Simulation summary

Ag$_3$Zn$_4$In (space group Pmma, orthorhombic) by DFT (r2SCAN) -> volume per atom 16.4 A^3/atom
Rb$_2$ClF$_6$ (space group I4/mmm, tetragonal) by DFT (r2SCAN) -> volume per atom 17.6 A^3/atom